Computed values

Fe₂SbF₃ (space group C2, #5) | r2SCAN+U | V/N: 16.8 A^3/atom
LaOsBr (space group P-3m1) | PBE | V/N: 32.0 A^3/atom